| Formula | Space group | Case | Method | Remark | E_f [eV] |
|---|---|---|---|---|---|
| LiAgGa2S4 | I-4 | neutral Ga vacancy (site 2 of 2), 32-atom cell, from the pure elements | r²SCAN | - | 5.53 |
| Sn7Ge6Si3 | Pm | neutral Sn-on-Si antisite (site 1 of 3), 32-atom cell, from the pure elements | PBEsol | - | -0.09 |
| Ir2Rh | P4/mmm, No. 123 | neutral missing Rh atom, Ir-rich limit, 54-atom supercell | HSE06 | doubtful: it includes the strain energy of another functional's geometry | 2.59 |
| Mg6CuGa2 | P-62m, No. 189 | neutral Ga-on-Mg antisite defect (13-fold site), supercell size: 27 atoms, reference: pure elements | MACE-MPA-0 (machine-learned potential) | - | 0.16 |
| RbScTe2 | P63/mmc, No. 194 | neutral missing Sc atom, supercell size: 32 atoms, reference: pure elements | MACE-MPA-0 (machine-learned potential) | - | 5.18 |
| KLaTi2O6 | C2/m, No. 12 | neutral missing O atom (4-fold site), supercell size: 30 atoms, reference: pure elements | LDA | doubtful: it includes the strain energy of another functional's geometry | 6.37 |
| Ba2AuGa3Ge4 | P-4m2, No. 115 | neutral missing Ga atom (5-fold site), supercell size: 30 atoms, reference: pure elements | r²SCAN+SOC | doubtful: it includes the strain energy of another functional's geometry | 1.12 |
| CoAl6Ge2 | P31m, No. 157 | neutral missing Ge atom, supercell size: 27 atoms, reference: pure elements | r²SCAN | doubtful | 1.43 |
| Ga2Al6As5Sb3 | Cm, No. 8 | neutral missing As atom (site 3 of 5), supercell size: 32 atoms, reference: pure elements | MS0 | doubtful: it includes the strain energy of another functional's geometry | 3.99 |
| Mo2SSe2Te | P3m1, No. 156 | neutral missing Mo atom (next to 3 S and 3 Se), supercell size: 24 atoms, reference: pure elements | rMS-RPBEl | doubtful: it includes the strain energy of another functional's geometry | 5.67 |
| In7GaPAs7 | P1, No. 1 | neutral missing As atom (site 2 of 7), supercell size: 32 atoms, reference: pure elements | SevenNet-0 (machine-learned potential) | - | 1.74 |
| Ge2STe | R3m, No. 160 | neutral missing S atom, supercell size: 28 atoms, reference: pure elements | PET-OMAD-S (machine-learned potential) | - | 2.00 |
| MgZnSnO4 | Imma | neutral O vacancy (next to 1 Mg, 2 Sn and 1 Zn), 28-atom cell, from the pure elements | LDA | doubtful: it includes the strain energy of another functional's geometry | 4.89 |
| GaBPAs | R3m, No. 160 | neutral missing P atom, biaxial ε_∥ = -1.2%, (0001) plane in the ordered lattice's basis, cell size 28 atoms, μ_i at pure-element values | SCAN+rVV10 | - | 1.98 |
| Al6N4PSb | Cm | neutral N vacancy (site 3 of 4), 24-atom cell, from the pure elements | SevenNet-0 (machine-learned potential) | - | 2.20 |
| CoPdNiSi6 | P3m1, No. 156 | neutral Pd-on-Co antisite defect, supercell size: 36 atoms, reference: pure elements | SevenNet-l3i5 (machine-learned potential) | - | 1.29 |
| Pt2S3 | R-3m, No. 166 | neutral missing S atom (site 2 of 3), S-rich limit, 30-atom supercell | HSE06+D3(BJ) | doubtful: it includes the strain energy of another functional's geometry | 2.72 |
| In3AlAs3Sb | Pmm2 | neutral Al-on-Sb antisite, 32-atom cell, from the pure elements | r²SCAN+D4 | - | 2.64 |
| Ga4Al3N5P2 | Cm, No. 8 | neutral missing Al atom (site 1 of 3), supercell size: 28 atoms, reference: pure elements | r²SCAN+D4 | doubtful: it includes the strain energy of another functional's geometry | 4.10 |
| TiNbWRu | Pmmm | neutral Nb-on-Ru antisite, 32-atom cell, from the pure elements | HSE06 | doubtful: it includes the strain energy of another functional's geometry | 1.73 |
| Ga6Al2P3As5 | Pm, No. 6 | neutral As-on-Al antisite defect (site 1 of 2), supercell size: 32 atoms, reference: pure elements | WC | doubtful: it includes the strain energy of another functional's geometry | 2.49 |
| Mg6La2Si3 | P31m, No. 157 | neutral missing Si atom, supercell size: 66 atoms, reference: pure elements | SG4 | doubtful: it includes the strain energy of another functional's geometry | 1.87 |
| In2Al2NP3 | P3m1, No. 156 | neutral missing N atom, supercell size: 32 atoms, reference: pure elements | rMS-RPBEl | doubtful: it includes the strain energy of another functional's geometry | 0.31 |
| SrNiGe2 | R-3m | neutral Sr vacancy, 32-atom cell, from the pure elements | PBEsol | - | 2.97 |